When cubic Li1 Pb1 Rh1 Ti1 [F-43m] (P = 2.5 GPa) is calculated with HLE16 (remark: doubtful), the mean electronic relative permittivity is 28.54 and the long-wavelength refractive index (mean over directions) is 5.343. We ran r2SCAN+D4 on Cd3Al2Te6 [R3] and found that its mean electronic relative permittivity is 6.869 and its long-wavelength refractive index (mean over directions) is 2.621. We ran r2SCAN on triclinic Al4 Ga1 N4 P1 [P1] and found that its mean electronic relative permittivity is 5.508 and its long-wavelength refractive index (mean over directions) is 2.347. We ran r2SCAN+D3(BJ) on rhombohedral Mg1 S1 Se1 Zn1 [R3m] and found that its mean electronic relative permittivity is 4.918, its long-wavelength refractive index (mean over directions) is 2.218 and its birefringence (extraordinary less ordinary index) is -0.043. We ran PBEsol on Hf2ZrPbO8 [I-4] and found that its mean electronic relative permittivity is 5.975, its long-wavelength refractive index (mean over directions) is 2.444 and its birefringence (extraordinary less ordinary index) is -0.157. When HfThCl8 [I-4m2] (+1.5% biaxial strain in the (110) plane, other dimensions held) is calculated with GAM, the mean electronic relative permittivity is 3.900 and the long-wavelength refractive index (mean over directions) is 1.975. When monoclinic Se3 Sn2 Te1 Zn2 [Cm] is calculated with r2SCAN (remark: doubtful), the mean electronic relative permittivity is 8.966 and the long-wavelength refractive index (mean over directions) is 2.994. We ran PBEsol on orthorhombic Br1 H4 I1 Na2 O2 [Pmm2] and found that its mean electronic relative permittivity is 2.779 and its long-wavelength refractive index (mean over directions) is 1.667. We ran PBEsol on tetragonal Br5 Cs2 O1 Ta1 [I4mm] and found that its mean electronic relative permittivity is 3.439, its long-wavelength refractive index (mean over directions) is 1.854 and its birefringence (extraordinary less ordinary index) is -0.131. When cubic Ca3 Mg1 Te4 [P-43m] is calculated with PBEsol, the mean electronic relative permittivity is 4.615, the mean lattice thermal conductivity at 300 K is 1.338 W/(m K), the mean lattice thermal conductivity at 300 K with a single isotope of each element is 1.348 W/(m K), the long-wavelength refractive index (mean over directions) is 2.148 and the birefringence (extraordinary less ordinary index) is 0.000. We ran PBEsol on BaAsH [R3m] (remark: doubtful) and found that its mean electronic relative permittivity is 8.344 and its long-wavelength refractive index (mean over directions) is 2.889. We ran r2SCAN on K3InI4 [I4/mmm] (+1% uniaxial strain along [100]) and found that its mean electronic relative permittivity is 3.545 and its long-wavelength refractive index (mean over directions) is 1.883.